{"compound": "amorphous In-Ga-Zn-O (In:Ga:Zn = 1:2:1)", "system": "O atom (bonded to 1 Ga and 3 Zn at 1.85 to 2.21 Å), defect-free, quenched sample 8", "method": "LAK on r²SCAN geometries", "remark": "such values missed their lab check; a learned potential made the glass", "¹⁷O quadrupolar coupling constant C_Q [MHz]": -2.76}
{"compound": "amorphous In-Zn oxide (In:Zn = 5:1)", "system": "O atom (bonded to 4 In; 3.23 Å from the defect) at interstitial H (charge +1; as a hydroxyl; nearest metals In at 2.6 Å, In at 2.8 Å, In at 2.9 Å, In at 2.9 Å and In at 3.1 Å)", "method": "HSE06 on r²SCAN geometries", "remark": "such values missed their lab check; a learned potential made the glass", "¹⁷O quadrupolar coupling constant C_Q [MHz]": 1.91}
{"compound": "amorphous In-Ga-Zn-O (In:Ga:Zn = 3:2:1)", "system": "O atom (bonded to 2 In, 1 Ga and 1 Zn; 3.94 Å from the defect) at an O vacancy holding one H (charge -1; as H on metal; the missing O was bonded to 2 In, 1 Ga and 1 Zn; nearest metals Ga at 1.9 Å, Zn at 2.1 Å, In at 2.2 Å, In at 2.4 Å and In at 3.6 Å)", "method": "r²SCAN", "remark": "such values missed their lab check; a learned potential made the glass; it may ionize in a larger cell; metals trap two of the electrons, and in HSE06 such forms are almost never as stable as charge +1", "¹⁷O quadrupolar coupling constant C_Q [MHz]": -4.31, "quadrupole asymmetry parameter η": 0.36}
{"compound": "amorphous In-Ga-O with In:Ga = 1:2", "system": "O atom (bonded to 3 Ga; 3.11 Å from the defect) at an O vacancy (charge +2; the missing O was bonded to 3 Ga; nearest metals Ga at 1.9 Å, Ga at 2.2 Å, Ga at 2.6 Å, In at 2.8 Å and Ga at 3.1 Å)", "method": "LAK on r²SCAN geometries", "remark": "such values missed their lab check; a learned potential made the glass; includes a lasting rearrangement of the glass", "¹⁷O quadrupolar coupling constant C_Q [MHz]": 4.54}
{"compound": "amorphous Ga-Zn-O with Ga:Zn = 1:1", "system": "O atom (bonded to 1 Ga and 3 Zn at 1.85 to 2.11 Å), defect-free, quenched sample 6", "method": "LAK on r²SCAN geometries", "remark": "such values missed their lab check; a learned potential made the glass", "¹⁷O quadrupolar coupling constant C_Q [MHz]": 2.94}
{"compound": "amorphous In-Ga-Zn-O (In:Ga:Zn = 4:1:1)", "system": "O atom (bonded to 3 In and 1 Zn at 1.99 to 2.34 Å), defect-free, quenched sample 6", "method": "r²SCAN with semicore states", "remark": "such values missed their lab check; a learned potential made the glass", "¹⁷O quadrupolar coupling constant C_Q [MHz]": 2.51}
{"compound": "amorphous In-Ga-Zn-O (In:Ga:Zn = 2:3:1)", "system": "O atom (bonded to 1 In and 2 Ga; 2.98 Å from the defect) at an O vacancy (charge 0; the missing O was bonded to 1 In and 2 Ga; nearest metals Ga at 1.7 Å, Ga at 1.8 Å, In at 2.6 Å, In at 3.2 Å and Zn at 3.5 Å)", "method": "HSE06 on r²SCAN geometries", "remark": "such values missed their lab check; a learned potential made the glass", "¹⁷O quadrupolar coupling constant C_Q [MHz]": 4.41}
{"compound": "amorphous In-Ga oxide (In:Ga = 2:1)", "system": "O atom (bonded to 2 In and 1 Ga; 3.19 Å from the defect) at interstitial H (charge -1; as H on metal; nearest metals In at 1.9 Å, In at 1.9 Å, Ga at 2.6 Å, In at 3.2 Å and Ga at 3.3 Å)", "method": "r²SCAN", "remark": "such values missed their lab check; a learned potential made the glass; usually not the lowest form at this charge; includes a lasting rearrangement of the glass", "¹⁷O quadrupolar coupling constant C_Q [MHz]": 3.60, "quadrupole asymmetry parameter η": 0.64}
{"compound": "amorphous In-Ga-O with In:Ga = 3:1", "system": "O atom (bonded to 3 In and 1 Ga; 3.40 Å from the defect) at interstitial H (charge -1; as H on metal; nearest metals In at 1.8 Å, In at 1.9 Å, Ga at 2.8 Å, In at 3.1 Å and In at 3.4 Å)", "method": "LAK on r²SCAN geometries", "remark": "such values missed their lab check; a learned potential made the glass; usually not the lowest form at this charge", "¹⁷O quadrupolar coupling constant C_Q [MHz]": -2.25}
{"compound": "amorphous Ga-Zn oxide (Ga:Zn = 5:1)", "system": "O atom (bonded to 3 Ga; 3.56 Å from the defect) at an O vacancy (charge 0; the missing O was bonded to 3 Ga; nearest metals Ga at 1.3 Å, Ga at 1.4 Å, Ga at 3.0 Å, Ga at 3.2 Å and Ga at 3.5 Å)", "method": "LAK on r²SCAN geometries", "remark": "such values missed their lab check; a learned potential made the glass; includes a lasting rearrangement of the glass", "¹⁷O quadrupolar coupling constant C_Q [MHz]": 4.62}
{"compound": "amorphous Ga2O3", "system": "O atom (bonded to 3 Ga; 2.37 Å from the defect) at an O vacancy holding two H (charge 0; as two H on metals; the missing O was bonded to 3 Ga; nearest metals Ga at 1.6 Å, Ga at 2.0 Å, Ga at 2.1 Å, Ga at 3.0 Å and Ga at 3.6 Å)", "method": "r²SCAN", "remark": "such values missed their lab check; a learned potential made the glass", "¹⁷O quadrupolar coupling constant C_Q [MHz]": 5.34, "quadrupole asymmetry parameter η": 0.44}
{"compound": "amorphous Ga-Zn-O with Ga:Zn = 2:1", "system": "O atom (bonded to 2 Ga and 1 Zn; 3.33 Å from the defect) at interstitial H (charge +1; as a hydroxyl; nearest metals Ga at 2.3 Å, Ga at 2.6 Å, Ga at 2.7 Å, Ga at 3.1 Å and Ga at 3.3 Å)", "method": "r²SCAN", "remark": "such values missed their lab check; a learned potential made the glass; includes a lasting rearrangement of the glass", "¹⁷O quadrupolar coupling constant C_Q [MHz]": 5.97, "quadrupole asymmetry parameter η": 0.38}
{"compound": "amorphous In-Ga-O with In:Ga = 1:1", "system": "O atom (neighbours In at 2.09 Å (which has 6 O), In at 2.18 Å (5 O), In at 2.23 Å (6 O); 3.17 Å from the defect) at an O vacancy holding one H (charge -1; as H on metal; the missing O was bonded to 2 In and 1 Ga; nearest metals Ga at 1.9 Å, In at 2.3 Å, In at 2.5 Å, In at 3.6 Å and Ga at 3.7 Å)", "method": "HSE06 on r²SCAN geometries", "remark": "such values missed their lab check; a learned potential made the glass; it may ionize in a larger cell; metals trap two of the electrons, and in HSE06 such forms are almost never as stable as charge +1", "¹⁷O quadrupolar coupling constant C_Q [MHz]": 4.40, "quadrupole asymmetry parameter η": 0.77}
{"compound": "amorphous In-Ga-Zn-O (In:Ga:Zn = 2:1:2)", "system": "O atom (bonded to 1 In, 1 Ga and 1 Zn; to 1 In, 1 Ga and 2 Zn without the defect; 2.67 Å from the defect) at an O vacancy holding one H (charge +1; as H on metal; the missing O was bonded to 1 In, 1 Ga and 1 Zn; nearest metals Ga at 1.9 Å, Zn at 2.2 Å, Zn at 2.7 Å, In at 3.0 Å and Ga at 3.7 Å)", "method": "HSE06 on r²SCAN geometries", "remark": "such values missed their lab check; a learned potential made the glass; the sign means little, as η is near 1", "¹⁷O quadrupolar coupling constant C_Q [MHz]": 4.95}
{"compound": "amorphous In-Ga oxide (In:Ga = 1:5)", "system": "O atom (bonded to 3 Ga; 3.66 Å from the defect) at interstitial H (charge -1; as a hydroxyl; nearest metals Ga at 2.6 Å, In at 2.7 Å, Ga at 2.8 Å, Ga at 3.1 Å and Ga at 3.2 Å)", "method": "r²SCAN", "remark": "such values missed their lab check; a learned potential made the glass; metals trap two of the electrons, and in HSE06 such forms are almost never as stable as charge +1; includes a lasting rearrangement of the glass", "¹⁷O quadrupolar coupling constant C_Q [MHz]": 5.51, "quadrupole asymmetry parameter η": 0.17}
{"compound": "amorphous In-Ga-Zn-O (In:Ga:Zn = 1:1:4)", "system": "O atom (bonded to 1 In and 3 Zn; 3.81 Å from the defect) at interstitial H (charge -1; as H on metal; nearest metals Zn at 1.9 Å, In at 1.9 Å, Zn at 2.2 Å, Zn at 2.5 Å and Zn at 3.2 Å)", "method": "LAK on r²SCAN geometries", "remark": "such values missed their lab check; a learned potential made the glass; usually not the lowest form at this charge; includes a lasting rearrangement of the glass", "¹⁷O quadrupolar coupling constant C_Q [MHz]": -2.31}
{"compound": "amorphous In-Zn-O with In:Zn = 1:1", "system": "O atom (bonded to 1 In and 3 Zn; 3.43 Å from the defect) (the higher in coupling of 2 such) at an O vacancy holding one H (charge -1; as H on metal; the missing O was bonded to 1 In and 2 Zn; nearest metals Zn at 1.7 Å, In at 1.9 Å, Zn at 2.0 Å, Zn at 3.1 Å and Zn at 3.4 Å)", "method": "r²SCAN", "remark": "such values missed their lab check; a learned potential made the glass; it may ionize in a larger cell; metals trap two of the electrons, and in HSE06 such forms are almost never as stable as charge +1", "¹⁷O quadrupolar coupling constant C_Q [MHz]": 1.89, "quadrupole asymmetry parameter η": 0.32}
{"compound": "amorphous Ga-Zn-O with Ga:Zn = 1:2", "system": "O atom (bonded to 1 Ga and 3 Zn; 3.28 Å from the defect) at an O vacancy (charge +2; the missing O was bonded to 1 Ga and 3 Zn; nearest metals Ga at 2.1 Å, Zn at 2.3 Å, Zn at 2.4 Å, Zn at 2.5 Å and Zn at 3.2 Å)", "method": "r²SCAN", "remark": "such values missed their lab check; a learned potential made the glass", "¹⁷O quadrupolar coupling constant C_Q [MHz]": -3.68, "quadrupole asymmetry parameter η": 0.15}
{"compound": "amorphous In-Zn-O with In:Zn = 1:5", "system": "O atom (bonded to 1 In and 3 Zn; 2.70 Å from the defect) at an O vacancy (charge +2; the missing O was bonded to 4 Zn; nearest metals Zn at 2.1 Å, Zn at 2.4 Å, Zn at 2.5 Å, Zn at 3.1 Å and Zn at 3.2 Å)", "method": "LAK on r²SCAN geometries", "remark": "such values missed their lab check; a learned potential made the glass; includes a lasting rearrangement of the glass", "¹⁷O quadrupolar coupling constant C_Q [MHz]": 2.86}
{"compound": "amorphous Ga-Zn-O with Ga:Zn = 1:5", "system": "O atom (bonded to 3 Zn; to 4 Zn without the defect; 2.67 Å from the defect) at an O vacancy holding one H (charge +1; as H on metal; the missing O was bonded to 4 Zn; nearest metals Zn at 1.9 Å, Zn at 2.0 Å, Zn at 2.0 Å, Zn at 2.4 Å and Zn at 3.1 Å)", "method": "LAK on r²SCAN geometries", "remark": "such values missed their lab check; a learned potential made the glass", "¹⁷O quadrupolar coupling constant C_Q [MHz]": 2.71}
{"compound": "amorphous In-Ga-Zn oxide (In:Ga:Zn = 5:1:6)", "system": "O atom (bonded to 1 In, 1 Ga and 1 Zn; 3.14 Å from the defect) at an O vacancy holding two H (charge +2; as one H on metal and a hydroxyl; the missing O was bonded to 2 In and 1 Ga; nearest metals Ga at 1.8 Å, In at 2.3 Å, In at 2.4 Å, Zn at 3.4 Å and Zn at 3.7 Å)", "method": "LAK on r²SCAN geometries", "remark": "such values missed their lab check; a learned potential made the glass", "¹⁷O quadrupolar coupling constant C_Q [MHz]": 3.88}
{"compound": "amorphous In2O3", "system": "O atom (bonded to 4 In; 3.04 Å from the defect) at an O vacancy holding one H (charge +1; as H on metal; the missing O was bonded to 4 In; nearest metals In at 2.1 Å, In at 2.1 Å, In at 2.4 Å, In at 2.5 Å and In at 3.5 Å)", "method": "LAK on r²SCAN geometries", "remark": "such values missed their lab check; a learned potential made the glass", "¹⁷O quadrupolar coupling constant C_Q [MHz]": 1.22}
{"compound": "amorphous InGaZnO4", "system": "O atom (bonded to 2 In, 1 Ga and 1 Zn; 2.80 Å from the defect) at an O vacancy holding one H (charge -1; as H on metal; the missing O was bonded to 3 In; nearest metals In at 1.7 Å, In at 1.8 Å, In at 2.2 Å, Zn at 3.1 Å and In at 3.2 Å)", "method": "LAK on r²SCAN geometries", "remark": "such values missed their lab check; a learned potential made the glass; it may ionize in a larger cell; metals trap two of the electrons, and in HSE06 such forms are almost never as stable as charge +1", "¹⁷O quadrupolar coupling constant C_Q [MHz]": -1.87}
{"compound": "amorphous In-Ga-Zn-O (In:Ga:Zn = 3:1:1)", "system": "O atom (bonded to 2 In and 2 Ga; 2.77 Å from the defect) at an O vacancy holding two H (charge +2; as one H on metal and a hydroxyl; the missing O was bonded to 1 In and 2 Ga; nearest metals Ga at 1.9 Å, Ga at 2.2 Å, In at 2.8 Å, In at 3.4 Å and In at 3.5 Å)", "method": "HSE06 on r²SCAN geometries", "remark": "such values missed their lab check; a learned potential made the glass", "¹⁷O quadrupolar coupling constant C_Q [MHz]": 2.75}
{"compound": "amorphous In-Zn-O with In:Zn = 2:1", "system": "O atom (bonded to 2 In and 2 Zn; 3.72 Å from the defect) at an O vacancy (charge +2; the missing O was bonded to 2 In and 1 Zn; nearest metals Zn at 1.5 Å, In at 2.1 Å, Zn at 2.7 Å, In at 2.9 Å and Zn at 3.1 Å)", "method": "r²SCAN", "remark": "such values missed their lab check; a learned potential made the glass", "¹⁷O quadrupolar coupling constant C_Q [MHz]": 2.57, "quadrupole asymmetry parameter η": 0.58}
{"compound": "amorphous In-Ga-Zn-O (In:Ga:Zn = 1:4:1)", "system": "O atom (bonded to 3 Ga at 1.83 to 1.95 Å), defect-free, quenched sample 4", "method": "LAK on r²SCAN geometries", "remark": "such values missed their lab check; a learned potential made the glass", "¹⁷O quadrupolar coupling constant C_Q [MHz]": 4.48}
{"compound": "amorphous In-Ga-Zn-O (In:Ga:Zn = 3:1:2)", "system": "O atom (bonded to 1 In, 1 Ga and 2 Zn; 3.17 Å from the defect) at interstitial H (charge -1; as H on metal; nearest metals In at 1.9 Å, In at 2.0 Å, Zn at 2.3 Å, Zn at 2.8 Å and In at 3.2 Å)", "method": "LAK on r²SCAN geometries", "remark": "such values missed their lab check; a learned potential made the glass; usually not the lowest form at this charge; the sign means little, as η is near 1", "¹⁷O quadrupolar coupling constant C_Q [MHz]": -2.10}
{"compound": "amorphous In-Ga-Zn oxide (In:Ga:Zn = 2:1:3)", "system": "O atom (bonded to 1 In and 3 Zn at 1.95 to 2.13 Å), defect-free, quenched sample 6", "method": "r²SCAN with semicore states", "remark": "such values missed their lab check; a learned potential made the glass", "¹⁷O quadrupolar coupling constant C_Q [MHz]": 2.56}
{"compound": "amorphous In-Ga-Zn-O (In:Ga:Zn = 1:3:2)", "system": "O atom (bonded to 1 In and 2 Ga; 2.73 Å from the defect) at interstitial H (charge -1; as H on metal; nearest metals Zn at 1.8 Å, In at 2.0 Å, Zn at 2.6 Å, Ga at 2.8 Å and Ga at 2.9 Å)", "method": "HSE06 on r²SCAN geometries", "remark": "such values missed their lab check; a learned potential made the glass; usually not the lowest form at this charge", "¹⁷O quadrupolar coupling constant C_Q [MHz]": 3.13}
{"compound": "amorphous In-Zn oxide (In:Zn = 1:2)", "system": "O atom (bonded to 2 In and 2 Zn; 3.73 Å from the defect) at an O vacancy (charge +2; the missing O was bonded to 1 In and 3 Zn; nearest metals Zn at 2.3 Å, In at 2.4 Å, Zn at 2.8 Å, Zn at 2.9 Å and Zn at 3.0 Å)", "method": "r²SCAN", "remark": "such values missed their lab check; a learned potential made the glass", "¹⁷O quadrupolar coupling constant C_Q [MHz]": 2.68, "quadrupole asymmetry parameter η": 0.34}
{"compound": "amorphous In-Ga-Zn-O (In:Ga:Zn = 1:1:2)", "system": "O atom (bonded to 1 In, 1 Ga and 2 Zn; 3.29 Å from the defect) at an O vacancy (charge +2; the missing O was bonded to 4 Zn; nearest metals Zn at 1.9 Å, Zn at 2.2 Å, Zn at 2.4 Å, Zn at 2.7 Å and Zn at 2.9 Å)", "method": "r²SCAN", "remark": "such values missed their lab check; a learned potential made the glass", "¹⁷O quadrupolar coupling constant C_Q [MHz]": 2.52, "quadrupole asymmetry parameter η": 0.84}